First-principles data

According to DFT-HSE06, an In dangling bond (backed by two P and one O) with Si in place of the In near the interface of Al2O3 on In-terminated InP(001) (0.4 Å below interface 1 on the InP side, top Al2O3/cation-terminated InP(001) interface) (remark: one site in one model; this method missed its lab check) has a transition level above valence band of InP (+1/0) of 0.84 eV.
According to HISS, an O vacancy near the interface of HfO2 on In-terminated InP(001) (2.1 Å into the amorphous HfO2 from interface 1, the upper cation-terminated (001) face of InP against HfO2, at a site bonded to 3 Hf) (remark: one site in one model; a metastable level in HSE06; includes a wider rearrangement of the stack; the carrier is trapped on other atoms nearby; not converged with the cell's size; the same calculation in HSE06 missed its lab check) has a transition level above valence band of InP (+1/0) of 0.73 eV.
According to DFT-HSE06, a P vacancy near the interface of pseudomorphic In0.5Ga0.5As on InP(001) (2.3 Å into the InP from interface 1, at a site bonded to 4 In) (remark: one site in one model; one charge is only metastable; this method missed its lab check) has a transition level above valence band of InP (+1/-1) of 1.05 eV and a transition level below conduction band of InP (+1/-1) of 0.27 eV.